Computed values

Task: estimate the r2SCAN+rVV10//rev-vdW-DF2 result for the sublimation Zn3(C6H12NO)3(Me)3(s) → Zn3(C6H12NO)3(Me)3(g) (C6H12NO has SMILES CC([O-])=NC(C)(C)C) (P-1 molecular crystal with 2 formula units in the primitive unit cell) (remark: the same calculation in rev-vdW-DF2 missed its lab check on differences between like compounds).
Answer: static sublimation energy without vibrational contributions 163.6 kJ mol⁻¹ and enthalpy of sublimation at 298 K, estimated as the static sublimation energy minus 2RT 158.7 kJ mol⁻¹